Task: estimate the ωB97M-V//ωB97X-D3(BJ) result for the gas-phase ion-pair formation e⁻ + RuH(iPr-amd)(CO)2 → Ru(iPr-amd)(CO)2⁺ + H⁻ + e⁻ (iPr-amd: N,N'-diisopropylacetamidinato) (remark: not checked against measurements; a ground state's spin is unsure).
Answer: minimum energy thermochemically required for the reaction at 0 K 8.95 eV

Q: What does HSE06 on r²SCAN+rVV10 geometries give for tetragonal (P42/nmc) ZrO2 with Ca on 6.25% of the cation sites and Mo on 6.25% of the cation sites (stress-free, one quasi-random Zr28Ca2Mo2O64 cell) (remark: not checked against measurements)?
A: The E_HOMO − E_HOMO(polar Pca2_1 phase), anion-aligned is -0.09 eV and the ΔE_CBM vs polar Pca21 phase (anion alignment) is 0.21 eV.

Q: What does HSE06 on r²SCAN geometries give for a Zn atom (bonded to 4 O; 3.81 Å from the defect) at interstitial H (charge -1; as H on metal; nearest metals Zn at 1.7 Å, Zn at 1.8 Å, Zn at 2.2 Å, Zn at 2.7 Å and Zn at 2.7 Å) in amorphous indium-zinc oxide (1:5 In:Zn) (remark: such values missed their lab check; a learned potential made the glass; usually not the lowest form at this charge)?
A: The ⁶⁷Zn quadrupole coupling C_Q (eQV_zz/h) is 17.6 MHz.

Q: What does RPBE on r²SCAN geometries give for Pd migration by the vacancy mechanism in MoSi2 (I4/mmm) (on Mo's site, paired with a vacancy of Mo) (remark: not checked against measurements; an upper bound; activation energies built on it missed their lab check)?
A: The Em in the (001) plane is 5.79 eV, the upper bound on the 3D migration barrier is 6.68 eV and the highest transition-state energy among the impurity hops, referenced to the ground-state impurity–vacancy complex is 4.46 eV.

Q: What does PBEsol with a finer k-mesh on r²SCAN+rVV10 geometries give for a shorted capacitor of polar (Pca21) Hf0.5Zr0.5O2 (111) between Ir(111) electrodes (6 cation planes thick, ordered alloy, fcc Ir strained to fit the film, abrupt single-domain model, polarization counted from cubic fluorite, with 1/2 O removed and 1/2 F added for each outermost cation at its top interface, polarized toward the top interface) (remark: not checked against measurements; includes any change in the interface's reconstruction)?
A: The energy change from the stoichiometric interface (relative to O2 and F2 at 0 K, uncorrected) is -0.48 eV per O replaced.

Task: estimate the LAK on r²SCAN geometries result for an O atom (bonded to 4 In; to 3 In without the defect; 2.40 Å from the defect) at an O vacancy (charge +2; the missing O was bonded to 3 In; nearest metals In at 2.0 Å, In at 2.1 Å, In at 2.2 Å, In at 3.4 Å and In at 3.6 Å) in amorphous In2O3 (remark: such values missed their lab check; a learned potential made the glass).
Answer: nuclear quadrupole coupling constant C_Q of ¹⁷O 4.16 MHz

Task: estimate the rev-vdW-DF2 result for an ordered monolayer of the thiol C6H6S (R-SH → RS* + ½ H2, R = phenyl) on bare (111)-oriented aluminum surface (1-molecule cell, 3.63 molecules/nm²) (remark: this kind of calculation missed its lab check).
Answer: monolayer thickness (top atom of the uncoated surface to top atom of the molecules, excluding H) 5.4 Å

Q: What does transition-state theory on r²SCAN+rVV10 give for an isolated Sb adatom on the bare GaAs(110) surface (remark: this method missed its lab check on barriers)?
A: The hopping rate per path in the easiest direction at 25 °C is 190000 s⁻¹, the hopping rate per path in the easiest direction at 100 °C is 4.8e+06 s⁻¹, the hopping rate per path in the easiest direction at 250 °C is 2e+08 s⁻¹ and the hopping rate per path in the easiest direction at 400 °C is 1.5e+09 s⁻¹.

Q: What does r2SCAN meta-GGA give for O interstitial near the amorphous Al2O3/amorphous In3GaZn2O8 interface (located 0.3 Å inside the amorphous Al2O3 layer from interface 1, coordinated by 3 Al at charge 0 and by 3 Al + 1 In at charge -2) (remark: one site in one model; the defect moves or rebonds away from this site; its depth differs with its charge; the same calculation in HSE06 missed its lab check)?
A: The effective Hubbard correlation energy U of the defect at charge -1 is -0.45 eV.

Task: estimate the rev-vdW-DF2 result for HCHO on Cl-precovered Rh(111) (6.0 Cl/nm²) (cell cross-section 1.01 nm^2).
Answer: net QTAIM charge on the adsorbate 0.02 e, ΔWF on adsorption -0.57 eV and harmonic ν_max of the adsorbate 2998 cm^-1

Task: estimate the r2SCAN meta-GGA result for an Ir_Os center in cubic OsAl (Pm-3m) (remark: not checked against measurements).
Answer: dissolution energy of Ir with elemental bulk Ir and Os as reference states -1.34 eV

Q: What does r²SCAN molecular dynamics give for the recoil ejection of SiCl3 from the surface of initially bare Si(100), with buckled dimers (p(2×2)), then modified (added Cl: 13.5 per nm²) (kick along the outward normal to the group SiCl3 as a whole, which has 1 Si-Si bond to the surface and whose Si lies 1.88 Å below the highest atom, 1.18 nm² cell at 0 K, one trajectory after a recoil of 3.445 eV, the departing fragment being the kicked atoms with any ligands that hung on them, less any that have broken away) (remark: may be off, as the trajectory didn't conserve energy well)?
A: The KE_⊥ of the departing fragment at 23.68 fs is 2.95 eV, the KE_⊥ of the departing fragment at 51.5 fs is 2.08 eV, the KE_⊥ of the departing fragment at 83.3 fs is 1.23 eV, the KE_⊥ of the departing fragment at 131 fs is 0.36 eV, the KE_⊥ of the departing fragment at 270.11 fs is 0.13 eV and the KE_⊥ of the departing fragment at 373.45 fs is 0.11 eV.

Task: estimate the HISS result for oxygen interstitial (O_i) in low-density amorphous InGaZnO4, density 5.24 g/cc (site whose relaxed q = 0 state is a peroxy group, bonds in Å: first O to Ga 1.89 and Zn 2.11, second O to Ga 1.93 and Zn 2.18) (remark: a learned potential made the glass; not checked against measurements, and a related check on crystals missed; a single hole may be bound too weakly; one site in one model; includes a lasting rearrangement of the glass; a lower form of another sort isn't counted).
Answer: (1-/2-) double acceptor level below the conduction band 2.32 eV and (1-/2-) double acceptor level above the valence band 1.06 eV

Task: estimate the r²SCAN on r²SCAN+rVV10 geometries result for the reaction Si-CH3 + H2S → Si-SH + CH4 of one molecule with one Si-CH3 bond in OSG network (SiCOH) of composition Si22C22O33H66 with as many CH3 groups as silicon atoms (avg. over 3 typical bond sites) (remark: barely checked against measurements; the glass is a bond-switching model; probably about 0.2 eV too low, to judge by coupled cluster on molecules).
Answer: E(TS) − E(free molecule) − E(empty glass) 2.59 eV and activation energy relative to the molecule's lowest-energy state next to the bond 2.56 eV

Q: What does ωB97M-V/SMD//B3LYP-D4 give for the aqueous cleavage of the Ta-N bond of TaO(OH)2-NHTaO(OH)2 (a cluster model of the oxidised surface of a nitride of Ta) by water (3 further explicit waters, in pure water, hydrolysis) (remark: this method missed its lab check; includes the metal's uptake of water; the metal may hold too few waters; forms with a further bridge, which can be much lower, were left out)?
A: The ΔG(separated reactants → reactant complex) at 25 °C is -122.7 kJ/mol, the Gibbs energy of activation Δ‡G from separated reactants (tantalum–nitrogen bond cleavage, T = 25 °C) is -78.7 kJ/mol and the ΔG(separated reactants → product complex) at 25 °C is -162.7 kJ/mol.

Q: What does HSE06 on r²SCAN geometries give for an O atom (bonded to 3 In and 1 Ga; to 2 In and 1 Ga without the defect; 2.68 Å from the defect) at interstitial H (charge -1; as H on metal; nearest metals Ga at 1.5 Å, In at 2.3 Å, Ga at 3.2 Å, In at 3.3 Å and Ga at 3.3 Å) in amorphous indium-gallium oxide (1:1 In:Ga) (remark: such values missed their lab check; a learned potential made the glass; usually not the lowest form at this charge)?
A: The nuclear quadrupole coupling constant C_Q of ¹⁷O is -2.77 MHz.

Q: What does PBEsol on r²SCAN+rVV10 geometries give for an MFM capacitor at V = 0 (film: Pca21 Hf0.5Zr0.5O2 (001), both electrodes: TiN (111) with Ti termination) (8 cation planes thick, ordered alloy, rock-salt TiN strained to fit the film, abrupt single-domain model, polarization counted from cubic fluorite, with 1/2 O removed and 1/2 F added for each outermost cation at its top interface, polarized toward the top interface) (remark: the same calculation in HSE06 missed its lab check)?
A: The conduction-band offset from the electrode Fermi level (P away from the interface) is 0.75 eV, the Φn (P pointing toward the interface) is 0.66 eV, the p-type Schottky barrier with polarisation pointing away from the interface is 3.29 eV and the p-type SBH (polarization into the interface) is 3.38 eV.

Task: estimate the RPBE//rev-vdW-DF2 result for the AlHCl* → AlCl* + H* step on a η2-CuAl(001) slab with Al/Cu termination, Miller indices referred to axes b < c < a (remark: this method puts whole depositions too far uphill).
Answer: ΔEr (each adsorbed species calculated separately) 0.37 eV

Task: estimate the RPBE on rescaled rev-vdW-DF2 geometries result for one germanium atom incorporated on the silicon sublattice of TiSi at 0.7 Å below the Si/Ti-terminated (210) face (unit-cell axes b < c < a) (remark: the same calculation in rev-vdW-DF2 missed its lab check on pure metals).
Answer: energy to replace one silicon atom with germanium using the elemental solids as reservoirs 0.16 eV and E_seg (vs. equivalent site 5.0 Å deep, negative when this site is preferred) -0.30 eV

Task: estimate the rev-vdW-DF2 result for the reaction AlH(CH3)2* → AlH(CH3)* + CH3* on Al-terminated RuAl(100) precovered with 22.3 Ru per nm² (1.07 nm² cell) (remark: this method missed its lab check on clean surfaces' barriers; a bond is so stretched that an adsorbate may be little more than its pieces; the program warned about an electronic state; an adsorbed state may be short-lived; it may split as it lands; the layer has a lower arrangement that the search missed; the layer is metastable; further bonds break past the saddle).
Answer: intrinsic activation energy of the surface step, from the adsorbed reactant 0.08 eV

Q: What does PBEsol ΔSCF on r²SCAN+rVV10 geometries give for a surface Ta atom (bonded to 4 N, and to P of the adsorbate; 0.7 Å below the adsorbate-free surface's top heavy atom; one of 2 alike) beside reacted PCl3 (split into P (on N and Ta) and 3 × Cl (on Ta)) on uncovered, distorted (100) face of TaN in its cubic phase (adsorbate coverage of 0.65 per nm²) (remark: its lab check passed, but had no case like this; the thin slab distorts; the surface is metastable, as it has a lower form; the slab is probably too thin, so it may be 0.4 eV off; its calibration, in a metal, may not carry over; other products may be lower)?
A: The Ta 4f7/2 core-level binding energy (CLBE, Fermi-level reference, aligned to one measured peak) is 23.31 eV.

Q: What does BEEF-vdW on rev-vdW-DF2 geometries give for an ordered monolayer of the phosphonic acid C6H7O3P (R-PO(OH)2 → RPO3H* + ½ H2, R = phenyl) on bare Ir(111) (4.49 molecules per nm², 2 per cell) (remark: not checked against measurements; a thicker slab probably binds a little more strongly)?
A: The average reaction energy per adsorbate (uncoated surface and gas as reference, negative = favourable) is -0.93 eV.

Q: What does r2SCAN meta-GGA give for N on O's site near the interface of amorphous SiO2 on amorphous InGaZnO4 (1.3 Å into the amorphous InGaZnO4 from interface 1, at a site bonded to 1 Ga + 2 In, Fermi level at the VBM of amorphous InGaZnO4, against N2 molecules and O2 molecules) (remark: one site in one model; includes a wider rearrangement of the stack; a lower state of another sort isn't counted; not converged with the cell's size; an unsure charge correction; not checked against measurements)?
A: The defect formation energy E_f for q = +5 is -0.20 eV.

Task: estimate the HSE06-D3(BJ)//r²SCAN+rVV10 result for the etch step *TiF3 + HF(g) → *TiF3-F + H (on 1 OH) (HF splitting its H-F bond; once the site has reacted with 3 HF) on bare anatase TiO2(001) (1.28 nm² cell) (remark: not checked against measurements; the surface is metastable, as it has a lower form).
Answer: energy barrier from the adsorbed state 0.25 eV, ETS relative to the separated reactants -0.37 eV and energy barrier for the back reaction 0.23 eV

Q: What does rev-vdW-DF2 give for one scandium atom incorporated on the aluminum sublattice of IrAl at 4.4 Å below the Al/Ir-terminated (110) face (remark: this method missed its lab check on pure metals)?
A: The energy to replace one aluminum atom with scandium using the elemental solids as reservoirs is -0.12 eV.

Q: What does PBE0-D3(BJ)//ωB97X-D3(BJ) give for the gas-phase conversion of Ti(CH3O)I3 to Ti(CH3O)2I2 via protonolysis by CH3OH with release of HI (remark: the same calculation in ωB97M-V missed its lab check on activation energies)?
A: The ΔH‡(298 K) relative to separated reactants on the singlet surface is 4.5 kJ/mol.

Task: estimate the transition-state theory with Eckart tunneling on ωB97M-V//ωB97X-D3(BJ) result for the gas-phase protolysis RhCp(CO)2 + PH3 → Rh(PH2)(CO)2 + CpH (remark: this method missed its lab check on rates).
Answer: log10 of the reaction efficiency k/k_coll at 100 °C in the high-pressure limit -19.8, log10 of the reaction efficiency k/k_coll at 200 °C in the high-pressure limit -16.6, log10 of the reaction efficiency k/k_coll at 300 °C in the high-pressure limit -14.5 and log10 of the reaction efficiency k/k_coll at 400 °C in the high-pressure limit -13.0

Task: estimate the ωB97X-D3(BJ) result for gaseous InCp3 (name: tris(cyclopentadienyl)indium).
Answer: energy of zero-point vibrations 6.821 eV

Task: estimate the G0W0 from r²SCAN + r²SCAN relaxation energies result for a Bi_B center in cubic boron monoarsenide (remark: spin-orbit coupling matters here, and is left out; not converged with the cell's size; not checked against measurements).
Answer: (2+/1+) double donor level above the valence band 0.71 eV and (1+/0) donor level above the valence band 1.25 eV

Task: estimate the r2SCAN meta-GGA result for a suspended (110)-oriented film, 0.83 nm in thickness, of orthorhombic HfSi2 (hafnium disilicide) (Cmcm) (14 atomic layers, symmetric Si termination, as-cut d12 = 0.38 Å to the subsurface Si layer) (remark: this method missed its lab check on elements' work functions).
Answer: Φ 5.10 eV

Task: estimate the HSE06 hybrid DFT result for an O vacancy with added 2 F near the interface of amorphous ZrO2 on amorphous Al2O3 (0.1 Å into the amorphous Al2O3 from interface 1) (remark: one site in one model; a metastable level; the glass itself may hold the carrier; a nearby site is lower; a lower state of another sort isn't counted; includes a wider rearrangement of the stack; involves a charge at which the stack's own anions bond to each other; its depth differs with its charge; this method missed its lab check).
Answer: thermodynamic transition level ε(+2/+1) relative to the valence band maximum of amorphous ZrO2 0.99 eV

Task: estimate the transition-state theory on rev-vdW-DF2 result for a single Ir adatom on monolayer h-BN under 3% of biaxial tension (remark: the same calculation in r2SCAN+rVV10 missed its lab check on barriers; the search for paths was incomplete; a saddle lies slightly off the traced path; functionals disagree on its spin; the prefactor is assumed, and may be tenfold off).
Answer: hopping rate per path in the easiest direction at 25 °C 850000 s⁻¹, hopping rate per path in the easiest direction at 100 °C 2.6e+07 s⁻¹, hopping rate per path in the easiest direction at 250 °C 1.3e+09 s⁻¹ and hopping rate per path in the easiest direction at 400 °C 1.3e+10 s⁻¹